Calculated properties

DyHO [I4/mmm] / r2SCAN (remark: 4f levels left out) / calculated least direct gap 3.30 eV